Within r²SCAN, a Ga atom (bonded to 4 O at 1.85 to 1.91 Å) in underdense amorphous InGaZnO$_4$ of density 5.24 g/cm³ (no defects, quench #5) (remark: such values missed their lab check; a learned potential made the glass) is found to have a quadrupole interaction constant C_Q of the ⁷¹Ga nucleus of 13.0 MHz and a η (EFG) of 0.33.